Simulation summary

| Crystal | Symmetry | Case | Functional | Strain normal to the (11-20) plane [%] |
|---|---|---|---|---|
| 2H-AlCuO2 | P6_3/mmc | +2% biaxial strain in the (11-20) plane | r²SCAN | -0.970 |
| CdLiNaO2 | P3m1 | +1.5% biaxial strain in the (11-20) plane | r²SCAN | -1.060 |
| In2Ni3Se2 shandite | - | -0.75% biaxial strain in the (11-20) plane | r²SCAN | 0.716 |
| rhombohedral In2O3 | - | -0.75% biaxial strain in the (11-20) plane | r²SCAN | 0.692 |
| Zn2Cd3MgSe6 | P3m1 | +2.4% biaxial strain in the (11-20) plane | HSE | -2.149 |
| SrSnV2O8 | P-3m1 | -4.5% biaxial strain in the (11-20) plane | r²SCAN | 4.046 |
| Mg3HgSe3Te | P3m1 | +1.2% biaxial strain in the (11-20) plane | HSE | -1.153 |
| RbPbTlBr6 | P312 | +1.5% biaxial strain in the (11-20) plane | r²SCAN | -1.749 |
| PdV2BaO8 | P-3 | -2% biaxial strain in the (11-20) plane | r²SCAN | 1.257 |
| Al6P2AsSb3 | P3m1 | +3% biaxial strain in the (11-20) plane | r²SCAN | -1.542 |
| Al4In2P3Sb3 | P3m1 | -3% biaxial strain in the (11-20) plane | r²SCAN | 2.214 |